DFT results

We ran HSE06 on the orthorhombic Mg2CdS2Se (100) surface (space group Cmc21) (6.2 Å slab) and found that its theoretical energy band gap is 3.66 eV.

When the orthorhombic zirconium disilicide (100) surface (space group Cmcm) (7.3 Å slab) is calculated with PBEsol, the ⟨d_NN⟩ is 2.504 Å, the distance between the top and bottom atomic planes of the slab is 5.976 Å and the minimum interatomic distance is 2.337 Å.

When a neutral Pt vacancy in PtCu6 (space group R-3) (28-atom cell) is calculated with r2SCAN, the average DOS within approximately ±0.4 eV of the Fermi level is 0.322 states/eV per atom.

When a Be-on-C substitution (Be_C) in cubic SiC2N4 (space group Pn-3m) (substituted fraction x = 1/16) is calculated with r2SCAN, the ΔE_sub is 2.71 eV.

We ran r2SCAN on the (100) surface of CaFeNiAs2 (space group I-4m2) (6.0 Å film) (remark: not the ground state) and found that its E_vac − E_F is 3.89 eV.

When the (010) surface of Ca7Pd2Au2 (space group Imm2) (7.6 Å film) is calculated with GAM, the E_vac − E_F is 3.03 eV.

When the tetragonal Sc-Pd-Ag compound Sc2Pd2Ag (100) surface (space group P4/mbm) (14.7 Å slab) is calculated with HSE06, the theoretical energy band gap is 0.00 eV.

When orthorhombic ordered Cd0.25Hg0.75Se (space group Pmn21) is calculated with r2SCAN, the length of lattice vector a is 8.740 Å, the b-axis length is 7.563 Å, the unit-cell parameter c is 7.149 Å, the ρ_calc is 7.240 g/cc, the ⟨d_NN⟩ is 2.668 Å and the average distance from Cd to its 4 nearest neighbors is 2.662 Å.

When the monoclinic yttrium disulfide (010) surface (space group C2/m) (8.5 Å slab) is calculated with r2SCAN, the surface energy σ is 0.76 J m⁻².

We ran PBEsol on the cubic iridium rhodium zinc silicide IrRhZnSi (110) surface (space group F-43m) (10.4 Å slab) and found that its average DOS within approximately ±0.2 eV of the Fermi level is 0.382 states/eV per atom.

When tetragonal ordered Hg0.5Mg0.25Zn0.25Se (space group I-4) is calculated with WC, the maximum zone-centre vibrational frequency of the computational cell is 297.9 1/cm.

When rhombohedral molybdenum cobalt silicide MoCo3Si4 (space group R3) is calculated with WC (remark: doubtful: it includes the strain energy of another functional's geometry), the ΔH_f is -0.49 eV/atom.